{"compound": "GaN (gallium(III) nitride)", "system": "complex of B on the Ga site and Mn on the Ga site, charge 0, spin 2, about C1 symmetry, nucleus: Ga with 4 N at 1.93 to 1.99 Å, 3.12 Å from the atom with the most spin", "method": "DFT-HSE06", "remark": "the isotropic part lacks core polarization", "isotropic ⁶⁹Ga hyperfine coupling a [MHz]": 12.2, "axial ⁶⁹Ga hyperfine coupling b (A∥ = a + 2b) [MHz]": 1.03}
{"compound": "β-Ga2O3", "space_group": "C2/m", "system": "Tc on Ga's site, charge +1, spin 3/2, on the Ga site with 6 O at a mean 2.00 Å, about Cs symmetry, nucleus: Ga with 4 O at 1.82 to 1.89 Å, 3.36 Å from the atom with the most spin", "method": "DD-PBE0 on HSE06 geometries", "remark": "the isotropic part lacks core polarization", "isotropic ⁶⁹Ga hyperfine coupling a [MHz]": 12.1, "axial ⁶⁹Ga hyperfine coupling b (A∥ = a + 2b) [MHz]": 1.05}